Calculated properties

Mn_5 on hydroxylated monoclinic HfO2(-111), terminal OH density 2.3 nm⁻², bridging OH density 2.3 nm⁻², lowest form found, unreacted with the surface by r2SCAN+rVV10 (remark: this method missed its lab check; rests on an intact structure that is metastable against reacting with the surface) → binding energy per atom against isolated adatoms (positive if bound) 0.61 eV, energy to detach one atom as an isolated adatom 0.68 eV, binding energy per atom against free atoms (positive if bound) 1.97 eV, energy to split into adsorbed clusters of 3 and 2 atoms 0.63 eV
GeO2-covered Ge(001), interstitial H (charge 0; spin moment 1 μB; 2.4 Å into the amorphous GeO2 from the interface; nearest its centre are H at 0.0 Å, O at 1.0 Å and O at 2.2 Å) in a stack by PBEsol on HSE06 geometries (remark: atoms' shifts narrowly missed their lab check; one small model of the interface; the H stays a proton, with its electrons on the stack's own atoms) → initial-state Ge 2p binding-energy shift caused by the defect (one atom 3.7 Å from the defect's centre, the higher in value of 2 sorts there) 0.18 eV, initial-state O 1s binding-energy shift caused by the defect (one atom 3.8 Å from the defect's centre) 0.04 eV, initial-state Ge 2p binding-energy shift caused by the defect (one atom 3.9 Å from the defect's centre) -0.50 eV